First-principles data

Calculations on a (10-10)-oriented Cu3Ge surface [P63/mmc] (13.6 Å thick) with r2SCAN+rVV10 yield a surface formation energy of 1.38 J m-2. Calculations on Si substituting for Ga (site 2 of 3) in Sr2Au3Ga4Sb [C222] (1 in 12) with GGA-PBEsol yield a near-Fermi-level density of states (DOS, window half-width ≈ 0.4 eV) of 0.360 states/eV per atom.